r2SCAN gives MgNiF6 (space group R-3) an enthalpy of formation of -2.5 eV/atom.
LDA predicts that monoclinic Ca3NiSn3 (space group C2/m) has an enthalpy of formation of -0.7 eV/atom.
r²SCAN+rVV10 predicts that rhombohedral Pt3Te2 (space group R32) has an enthalpy of formation of -0.2 eV/atom.
r²SCAN+rVV10 predicts that orthorhombic Ba3ZnO4 (space group Pnma) has an enthalpy of formation of -2.5 eV/atom.
r2SCAN predicts that orthorhombic Mn2Ni (space group Immm) has an enthalpy of formation of -0.2 eV/atom.
PBEsol predicts that orthorhombic La3SiN (space group Pnma) has an enthalpy of formation of -0.9 eV/atom.
r2SCAN predicts that Co5Ni4 (space group I4/mmm) has an enthalpy of formation of 0.0 eV/atom.
r²SCAN+rVV10 predicts that tetragonal Ag3PSe4 (space group I-42m) has an enthalpy of formation of -0.1 eV/atom.
r2SCAN gives monoclinic La4B2N5 (space group C2/m) an enthalpy of formation of -1.5 eV/atom.
r2SCAN gives Ba2MnTe3 (space group Pnma) an enthalpy of formation of -1.6 eV/atom.
r²SCAN+rVV10 gives rhombohedral PbGeS2 (space group R3m) an enthalpy of formation of -0.4 eV/atom.
r2SCAN predicts that hexagonal Ti6Si2B (space group P-62m) has an enthalpy of formation of -0.7 eV/atom.